Simulation summary

rMS-RPBEl gives ordered VPtSe2.5Te1.5 [P3m1] a net magnetization of 0.22 μB per atom.
LDA predicts that ordered Ta0.5Nb0.5Au4 [P4/m] has an average DOS within approximately ±0.2 eV of the Fermi level of 0.837 states/eV per atom.
r2SCAN gives MoReSe4 [Cmmm] an average DOS within approximately ±0.2 eV of the Fermi level of 0.616 states/eV per atom.
GFN1-xTB (tight binding) predicts that AlGa4BAs6 [P3m1] ((11-20) plane strained biaxially by +1%) has a cell volume per atom of 22.0 Å³/atom.